Calculated properties

According to r2SCAN meta-GGA, a (001)-oriented surface of barium gold vanadium selenide (BaAu2VSe4) in I222 (film thickness 8.3 Å) has a valence band maximum below the vacuum level of 5.30 eV.
At the r2SCAN meta-GGA level, CN2O3Ti12 in Cmm2 (remark: doubtful: the cell and its end members may not have kept one structure) shows a formation energy referenced to the P42/mnm phases of Ti6C2N and Ti6O2N of -12.36 meV per atom.
According to GGA-PBEsol, a (10-10)-oriented surface of TiNb2Ru3 intermetallic in P-3m1 (film thickness 3.8 Å) has an E_vac − E_F of 4.05 eV.
At the DFT-LDA level, a freestanding sheet of BiGeTe3 in P-31m (2-layer stack) shows a calculated E_g (direct) of 0.855 eV.
According to HSE12s, the (100) surface of Sr2MnO3F in P4/nmm (9.5 Å film) (remark: not the ground state) has a valence band maximum below the vacuum level of 3.98 eV.
At the HSE06 hybrid DFT level, Li_V in tetragonal zircon bismuth orthovanadate (x_Li = 25%) shows a ⟨d_NN⟩ (dopant site, 4-fold coordination) of 2.236 Å and a relative change in mean atomic volume of -0.030 %.
At the GGA-PBEsol level, V3MoRu12 intermetallic in Imm2 shows a mean bond length at the Mo site for 12-fold coordination of 2.677 Å.
According to PBEsol+DMFT, a thin (110)-oriented layer of Co2PtAl3 intermetallic (film thickness ~8 Å, plane indexed on the ordered lattice, Si replacing the outermost Al atoms) has a largest long-lived d-shell local moment in the paramagnetic state of 0.453 Bohr magnetons, a largest instantaneous d-electron local moment of 1.406 Bohr magnetons and a quasiparticle mass renormalisation of 1.637.
At the HSE06 hybrid DFT level, Ru_Hf (6-fold site) in hafnium germanide (Hf3Ge2) in P4/mbm (1-in-18 replacement) shows a substitution energy E_sub of 1.58 eV.
According to GGA-PBEsol, Ti2Ir2Co2ZnIn in P-4m2 has a cell parameter a of 4.255 Å and a c of 6.105 Å.
According to HSE06 hybrid DFT, BrF3PdRb2 in Amm2 has a cell volume per atom of 23.8 Å3/atom.
At the HISS level, Cd substituting for Y in Y2C3N6 in C2/m (1 in 8) (remark: doubtful: the cell isn't fully relaxed) shows a calculated largest gap near E_F of 2.784 eV, a calculated HOMO-LUMO gap of 1.325 eV, a total spin magnetic moment of the cell of 1 Bohr magnetons and a largest atomic spin magnetic moment of 0.259 Bohr magnetons.